Computed values

1. ZnReF6 in P4/m: r2SCAN net magnetic moment 0.00 μB per atom
2. MnFeSi2 in P2_1: r2SCAN net magnetic moment 0.79 μB per atom
3. NaRh2GaP in Cmcm: r²SCAN+rVV10 net magnetic moment 0.00 μB per atom
4. PtTe2Br6 in P-1: r²SCAN+rVV10 net magnetic moment 0.00 μB per atom
5. Cs4TaS4I in Pmc2_1: r2SCAN net magnetic moment 0.00 μB per atom
6. (ICl3O)(Cl2) in Cm: r²SCAN+D4 net magnetic moment 0.00 μB per atom
7. V4BeGeC2 in P-6m2: r2SCAN net magnetic moment 0.00 μB per atom
8. YVGe in I4/mmm: r2SCAN net magnetic moment 0.00 μB per atom
9. zavaritskite (bismuth oxide fluoride): PBEsol net magnetic moment 0.00 μB per atom
10. Pd4BiSb12 in P1: r2SCAN net magnetic moment 0.00 μB per atom
11. Cs2CeCuF6 in Fm-3m: r²SCAN+U (remark: the magnetic order is undecided) net magnetic moment 0.10 μB per atom
12. CsNiBr3 in P63/mmc: r²SCAN+rVV10 net magnetic moment 0.00 μB per atom